Q: What does MS-B86bl give for Bi6Cu2SiGeSe14 in P3 (remark: doubtful: it includes the strain energy of another functional's geometry)?
A: The ΔH$_{mix}$ relative to Bi$_{3}$CuSiSe$_{7}$ (P63) and Bi$_{3}$CuGeSe$_{7}$ (P63) is 0.173 meV/atom.